LAK on r2SCAN geometries run on amorphous In-Ga-Zn oxide (In:Ga:Zn = 1:3:2), O atom (bonded to 1 Ga and 2 Zn; 2.54 Å from the defect) at an O vacancy with one H 2.2 Å away (charge -1; as H on metal; the missing O was bonded to 3 Ga; the metals nearest to the vacant site are Ga at 1.6 Å, Ga at 1.6 Å, Ga at 2.5 Å, Ga at 3.2 Å and Ga at 3.3 Å) (remark: such values missed their lab check; a learned potential made the glass; metals trap two of the electrons, and in HSE06 such forms are almost never as stable as charge +1; the sign means little, as η is near 1) finished: C_Q (e²qQ/h) of ¹⁷O = 4.17 MHz
LAK on r2SCAN geometries run on a-In-Ga-O (cation ratio In:Ga = 1:2), O atom (bonded to 2 In and 1 Ga at 1.81 to 2.22 Å), pristine structure from quench run 6 (remark: such values missed their lab check; a learned potential made the glass) finished: C_Q (e²qQ/h) of ¹⁷O = 5.22 MHz
r²SCAN run on amorphous In-Ga-Zn oxide (In:Ga:Zn = 1:4:1), O atom (bonded to 1 In and 2 Ga; 3.27 Å from the defect) at an O vacancy (charge 0; the missing O was bonded to 1 In, 1 Ga and 2 Zn; nearest metals Zn at 1.7 Å, In at 1.7 Å, Zn at 1.8 Å, Ga at 2.4 Å and Ga at 3.6 Å) (remark: such values missed their lab check; a learned potential made the glass) finished: C_Q (e²qQ/h) of ¹⁷O = 5.17 MHz, electric field gradient asymmetry parameter = 0.35
LAK on r2SCAN geometries run on a-In-Ga-O (cation ratio In:Ga = 1:5), O atom (bonded to 1 In and 2 Ga; 3.87 Å from the defect) at interstitial H (charge -1; as H on metal; nearest metals Ga at 1.5 Å, Ga at 2.7 Å, Ga at 2.9 Å, In at 3.2 Å and Ga at 3.3 Å) (remark: such values missed their lab check; a learned potential made the glass; usually not the lowest form at this charge; includes a lasting rearrangement of the glass) finished: C_Q (e²qQ/h) of ¹⁷O = 4.77 MHz
HSE06 on r2SCAN geometries run on a-Ga-Zn-O (cation ratio Ga:Zn = 5:1), O atom (bonded to 3 Ga; 3.18 Å from the defect) at an O vacancy (charge 0; the missing O was bonded to 3 Ga; nearest metals Ga at 1.6 Å, Ga at 1.7 Å, Ga at 2.1 Å, Zn at 2.8 Å and Ga at 3.0 Å) (remark: such values missed their lab check; a learned potential made the glass) finished: C_Q (e²qQ/h) of ¹⁷O = 3.86 MHz
LAK on r2SCAN geometries run on Ga2O3 with an amorphous structure, O atom (bonded to 3 Ga; 2.78 Å from the defect) at an O vacancy (charge 0; the missing O was bonded to 2 Ga; nearest metals Ga at 1.4 Å, Ga at 1.6 Å, Ga at 2.7 Å, Ga at 3.6 Å and Ga at 3.6 Å) (remark: such values missed their lab check; a learned potential made the glass) finished: C_Q (e²qQ/h) of ¹⁷O = 6.18 MHz
HSE06 on r2SCAN geometries run on amorphous In-Ga-Zn-O (In:Ga:Zn = 5:1:3), O atom (bonded to 1 In and 2 Zn; to 2 In and 2 Zn without the defect; 2.46 Å from the defect) at an O vacancy with one H 2.4 Å away (charge -1; as H on metal; the missing O was bonded to 2 In, 1 Ga and 1 Zn; the metals nearest to the vacant site are In at 1.5 Å, In at 1.8 Å, Zn at 2.6 Å, Ga at 2.9 Å and Zn at 3.7 Å) (remark: such values missed their lab check; a learned potential made the glass; it may ionize in a larger cell; metals trap two of the electrons, and in HSE06 such forms are almost never as stable as charge +1) finished: C_Q (e²qQ/h) of ¹⁷O = 3.52 MHz
LAK on r2SCAN geometries run on a-Ga-Zn-O (cation ratio Ga:Zn = 1:2), O atom (bonded to 1 Ga and 2 Zn; 3.01 Å from the defect) at interstitial H (charge -1; as a hydroxyl; nearest metals Zn at 2.4 Å, Zn at 2.5 Å, Zn at 2.6 Å, Zn at 2.6 Å and Ga at 3.2 Å) (remark: such values missed their lab check; a learned potential made the glass; metals trap two of the electrons, and in HSE06 such forms are almost never as stable as charge +1; includes a lasting rearrangement of the glass) finished: C_Q (e²qQ/h) of ¹⁷O = 4.14 MHz
r²SCAN run on InGaZnO4 with an amorphous structure, O atom (bonded to 1 In, 1 Ga and 1 Zn; 3.62 Å from the defect) at an O vacancy with one H 4.0 Å away (charge -1; as H on metal; the missing O was bonded to 1 In, 1 Ga and 1 Zn; the metals nearest to the vacant site are Ga at 1.4 Å, In at 1.7 Å, Zn at 2.2 Å, Zn at 3.3 Å and In at 3.5 Å) (remark: such values missed their lab check; a learned potential made the glass; metals trap two of the electrons, and in HSE06 such forms are almost never as stable as charge +1) finished: C_Q (e²qQ/h) of ¹⁷O = 4.54 MHz, electric field gradient asymmetry parameter = 0.55
r²SCAN run on amorphous In-Zn oxide (In:Zn = 1:3), O atom (bonded to 4 Zn; 3.94 Å from the defect) at an O vacancy holding one H (charge +1; as H on metal; the missing O was bonded to 4 Zn; nearest metals Zn at 1.9 Å, Zn at 2.0 Å, Zn at 2.0 Å, Zn at 3.0 Å and Zn at 3.5 Å) (remark: such values missed their lab check; a learned potential made the glass) finished: C_Q (e²qQ/h) of ¹⁷O = -1.93 MHz, electric field gradient asymmetry parameter = 0.53
LAK on r2SCAN geometries run on amorphous In-Ga-Zn-O (In:Ga:Zn = 3:2:1), O atom (bonded to 2 In and 2 Ga at 1.94 to 2.46 Å), pristine structure from quench run 3 (remark: such values missed their lab check; a learned potential made the glass) finished: C_Q (e²qQ/h) of ¹⁷O = 4.71 MHz
r2SCAN with semicore states run on a-In-Ga-O (cation ratio In:Ga = 2:1), O atom (bonded to 3 In and 1 Ga at 1.83 to 2.36 Å), pristine structure from quench run 7 (remark: such values missed their lab check; a learned potential made the glass) finished: C_Q (e²qQ/h) of ¹⁷O = 4.19 MHz
r²SCAN run on amorphous In-Ga oxide (In:Ga = 1:1), O atom (bonded to 3 Ga; 3.69 Å from the defect) at interstitial H (charge -1; as H on metal; nearest metals Ga at 1.7 Å, Ga at 2.0 Å, In at 3.1 Å, In at 3.1 Å and In at 3.3 Å) (remark: such values missed their lab check; a learned potential made the glass; usually not the lowest form at this charge) finished: C_Q (e²qQ/h) of ¹⁷O = 5.03 MHz, electric field gradient asymmetry parameter = 0.50
LAK on r2SCAN geometries run on amorphous In-Ga-Zn-O (In:Ga:Zn = 3:1:1), O atom (bonded to 3 In; 2.39 Å from the defect) at interstitial H (charge -1; as H on metal; nearest metals Zn at 1.9 Å, In at 1.9 Å, In at 2.1 Å, In at 3.1 Å and In at 3.2 Å) (remark: such values missed their lab check; a learned potential made the glass; usually not the lowest form at this charge; includes a lasting rearrangement of the glass) finished: C_Q (e²qQ/h) of ¹⁷O = 5.59 MHz
r²SCAN run on amorphous Ga-Zn oxide (Ga:Zn = 2:1), O atom (bonded to 2 Ga and 1 Zn; 2.55 Å from the defect) at an O vacancy holding two H (charge 0; as two H on metals; the missing O was bonded to 2 Ga and 2 Zn; nearest metals Ga at 2.2 Å, Ga at 2.4 Å, Zn at 2.5 Å, Zn at 2.6 Å and Ga at 3.6 Å) (remark: such values missed their lab check; a learned potential made the glass) finished: C_Q (e²qQ/h) of ¹⁷O = 4.84 MHz, electric field gradient asymmetry parameter = 0.39
r²SCAN run on a-In-Zn-O (cation ratio In:Zn = 1:2), O atom (bonded to 3 In and 1 Zn; 3.04 Å from the defect) at an O vacancy holding one H (charge -1; as H on metal; the missing O was bonded to 2 In and 2 Zn; nearest metals Zn at 1.9 Å, In at 2.1 Å, Zn at 2.4 Å, In at 2.5 Å and Zn at 2.9 Å) (remark: such values missed their lab check; a learned potential made the glass; it may ionize in a larger cell; metals trap two of the electrons, and in HSE06 such forms are almost never as stable as charge +1; includes a lasting rearrangement of the glass) finished: C_Q (e²qQ/h) of ¹⁷O = -3.45 MHz, electric field gradient asymmetry parameter = 0.59
LAK on r2SCAN geometries run on a-In-Zn-O (cation ratio In:Zn = 1:1), O atom (bonded to 3 In at 2.08 to 2.15 Å), pristine structure from quench run 6 (remark: such values missed their lab check; a learned potential made the glass) finished: C_Q (e²qQ/h) of ¹⁷O = 4.88 MHz
HSE06 on r2SCAN geometries run on a-Ga-Zn-O (cation ratio Ga:Zn = 1:5), O atom (bonded to 4 Zn; 2.95 Å from the defect) at an O vacancy holding two H (charge +2; as one H on metal and a hydroxyl; the missing O was bonded to 4 Zn; nearest metals Zn at 1.9 Å, Zn at 2.0 Å, Zn at 2.4 Å, Zn at 2.7 Å and Zn at 3.5 Å) (remark: such values missed their lab check; a learned potential made the glass; the sign means little, as η is near 1) finished: C_Q (e²qQ/h) of ¹⁷O = -1.73 MHz
HSE06 on r2SCAN geometries run on amorphous In-Ga-Zn-O (In:Ga:Zn = 1:2:1), O atom (bonded to 1 In and 2 Ga; 3.09 Å from the defect) at an O vacancy (charge +2; the missing O was bonded to 2 In, 1 Ga and 1 Zn; nearest metals Ga at 2.1 Å, In at 2.3 Å, Zn at 2.6 Å, In at 3.1 Å and Zn at 3.3 Å) (remark: such values missed their lab check; a learned potential made the glass) finished: C_Q (e²qQ/h) of ¹⁷O = 4.68 MHz
r2SCAN with semicore states run on amorphous In-Zn oxide (In:Zn = 2:1), O atom (bonded to 2 In and 2 Zn at 2.00 to 2.16 Å), defect-free, quenched sample 8 (remark: such values missed their lab check; a learned potential made the glass) finished: C_Q (e²qQ/h) of ¹⁷O = -3.47 MHz
r2SCAN with semicore states run on amorphous In-Ga-Zn-O (In:Ga:Zn = 4:1:1), O atom (bonded to 3 In and 1 Zn at 2.01 to 2.20 Å), pristine structure from quench run 5 (remark: such values missed their lab check; a learned potential made the glass; the sign means little, as η is near 1) finished: C_Q (e²qQ/h) of ¹⁷O = -1.76 MHz
HSE06 on r2SCAN geometries run on amorphous In-Ga-Zn-O (In:Ga:Zn = 1:1:2), O atom (bonded to 1 In and 2 Zn; 3.26 Å from the defect) at interstitial H (charge -1; as a hydroxyl; nearest metals Zn at 2.2 Å, In at 2.4 Å, Zn at 2.4 Å, Zn at 2.7 Å and Zn at 3.0 Å) (remark: such values missed their lab check; a learned potential made the glass; it may ionize in a larger cell; metals trap two of the electrons, and in HSE06 such forms are almost never as stable as charge +1) finished: C_Q (e²qQ/h) of ¹⁷O = 5.09 MHz
r²SCAN run on amorphous In-Ga-Zn-O (In:Ga:Zn = 2:3:1), O atom (bonded to 3 In; 2.98 Å from the defect) at an O vacancy holding two H (charge +2; as one H on metal and a hydroxyl; the missing O was bonded to 2 In and 2 Ga; nearest metals Ga at 1.9 Å, Ga at 2.4 Å, In at 2.5 Å, In at 3.0 Å and In at 3.4 Å) (remark: such values missed their lab check; a learned potential made the glass) finished: C_Q (e²qQ/h) of ¹⁷O = 6.27 MHz, electric field gradient asymmetry parameter = 0.38
HSE06 on r2SCAN geometries run on amorphous In-Zn oxide (In:Zn = 5:1), O atom (bonded to 1 In and 3 Zn; 3.29 Å from the defect) at an O vacancy holding one H (charge +1; as H on metal; the missing O was bonded to 1 In and 2 Zn; nearest metals Zn at 1.8 Å, Zn at 1.9 Å, In at 2.0 Å, In at 3.2 Å and In at 3.7 Å) (remark: such values missed their lab check; a learned potential made the glass) finished: C_Q (e²qQ/h) of ¹⁷O = 3.27 MHz
HSE06 on r2SCAN geometries run on a-In-Ga-O (cation ratio In:Ga = 3:1), O atom (bonded to 1 In and 2 Ga; 2.48 Å from the defect) at an O vacancy holding one H (charge -1; as H on metal; the missing O was bonded to 3 In and 1 Ga; nearest metals In at 1.9 Å, In at 2.0 Å, Ga at 2.1 Å, In at 2.7 Å and Ga at 3.7 Å) (remark: such values missed their lab check; a learned potential made the glass; it may ionize in a larger cell; metals trap two of the electrons, and in HSE06 such forms are almost never as stable as charge +1) finished: C_Q (e²qQ/h) of ¹⁷O = 5.39 MHz
LAK on r2SCAN geometries run on amorphous In-Ga-Zn-O (In:Ga:Zn = 5:1:6), O atom (bonded to 1 In, 1 Ga and 2 Zn at 1.93 to 2.25 Å), pristine structure from quench run 6 (remark: such values missed their lab check; a learned potential made the glass) finished: C_Q (e²qQ/h) of ¹⁷O = -1.45 MHz
HSE06 on r2SCAN geometries run on amorphous In-Ga-Zn-O (In:Ga:Zn = 2:1:1), O atom (neighbours In at 2.07 Å (which has 5 O), In at 2.23 Å (6 O), In at 2.27 Å (6 O), In at 2.39 Å (5 O); 2.26 Å from the defect) at an O vacancy (charge +2; the missing O was bonded to 3 In and 1 Ga; nearest metals In at 2.2 Å, In at 2.3 Å, Ga at 2.4 Å, In at 2.5 Å and In at 3.3 Å) (remark: such values missed their lab check; a learned potential made the glass) finished: C_Q (e²qQ/h) of ¹⁷O = 2.58 MHz, electric field gradient asymmetry parameter = 0.74
HSE06 on r2SCAN geometries run on amorphous In-Ga-Zn-O (In:Ga:Zn = 2:1:2), O atom (bonded to 1 In and 2 Ga; 2.79 Å from the defect) at two interstitial H from a split H2 (charge 0; as one H on metal and a hydroxyl; the metals nearest to either H are In at 1.9 Å, Zn at 2.4 Å, Zn at 2.4 Å, Zn at 2.5 Å and Zn at 2.5 Å) (remark: such values missed their lab check; a learned potential made the glass; the sign means little, as η is near 1) finished: C_Q (e²qQ/h) of ¹⁷O = 5.13 MHz
r²SCAN run on amorphous In-Ga-Zn oxide (In:Ga:Zn = 2:1:3), O atom (bonded to 1 In, 1 Ga and 2 Zn; 3.34 Å from the defect) at an O vacancy (charge +2; the missing O was bonded to 1 Ga and 3 Zn; nearest metals Zn at 2.2 Å, Ga at 2.2 Å, Zn at 2.2 Å, Zn at 2.6 Å and Ga at 3.2 Å) (remark: such values missed their lab check; a learned potential made the glass; includes a lasting rearrangement of the glass) finished: C_Q (e²qQ/h) of ¹⁷O = -1.73 MHz, electric field gradient asymmetry parameter = 0.76
LAK on r2SCAN geometries run on a-Ga-Zn-O (cation ratio Ga:Zn = 1:1), O atom (bonded to 2 Ga and 1 Zn; 3.48 Å from the defect) at interstitial H (charge -1; as a hydroxyl; nearest metals Ga at 2.3 Å, Zn at 2.4 Å, Zn at 2.6 Å, Zn at 2.7 Å and Zn at 2.9 Å) (remark: such values missed their lab check; a learned potential made the glass; metals trap two of the electrons) finished: C_Q (e²qQ/h) of ¹⁷O = 4.76 MHz